Calculated properties

At the r²SCAN+rVV10 level, C13H8Cu2N3O4 (Cc) shows a hole effective mass along a of 2.4 m₀.

According to r²SCAN+U, iron(II) oxide (FeO) (No. 12) has a hole effective mass along [010] of 2.9 m₀ and a valence-band hole effective mass at an angle of 14° to the reciprocal axis c* of 17 m₀.

At the r²SCAN+rVV10 level, LiTlSrBr$_4$ (No. 11) shows a hole effective mass m$_h$* at 14° from [001] of 1.4 m₀, a hole effective mass along [010] of 1.6 m₀ and a m$_h$* (14° from a*) of 3.9 m₀.

According to r²SCAN+rVV10, Li$_2$InPaBr$_8$ (No. 10) has a hole effective mass along a direction 2° from [10$\bar{1}$] of 0.34 m₀, a hole effective mass along [010] of 2.3 m₀ and a hole effective mass along a direction 4° from [101] of 23 m₀.

At the DFT (r2SCAN) level, AuInF$_6$ (No. 92) shows a hole eff. mass (ab plane) of 9.3 m₀ and a m$_h$* along c of 35 m₀.

At the r²SCAN+rVV10 level, CaCd2Sb2 (P-3m1) shows a hole eff. mass (ab plane) of 0.25 m₀ and a m$_h$* along c of 0.47 m₀.

At the DFT (r2SCAN) level, Sc$_3$Np(BO$_3$)$_4$ (No. 5) shows a hole effective mass m$_h$* at 2° from [001] of 13 m₀.

At the DFT (r2SCAN) level, BaY2Mo4O16 (C2/c) shows a m$_h$* (7° from a*) of 4.0 m₀, a hole effective mass m$_h$* at 7° from [001] of 8.8 m₀ and a hole effective mass along [010] of 16 m₀.

At the DFT (r2SCAN) level, rubidium perbromate (RbBrO$_4$) (No. 62) shows a hole effective mass along [010] of 12 m₀, a m$_h$* along c of 14 m₀ and a hole effective mass along a of 36 m₀.

According to r²SCAN+rVV10, K$_3$Y$_2$SbTe$_6$ (No. 12) has a hole band mass in a direction inclined at 2° to [100] of 0.83 m₀, a hole effective mass along [010] of 0.91 m₀ and a valence-band hole effective mass at an angle of 2° to the reciprocal axis c* of 13 m₀.

According to r²SCAN+rVV10, NaSnBrCl$_2$ (No. 11) has a [10$\bar{1}$] hole mass of 0.44 m₀, a hole effective mass along [010] of 2.7 m₀ and a hole effective mass along a direction 20° from [101] of 23 m₀.

According to DFT (r2SCAN), Ca$_2$(CN$_2$)F$_2$ (No. 164) has a hole eff. mass (ab plane) of 4.5 m₀.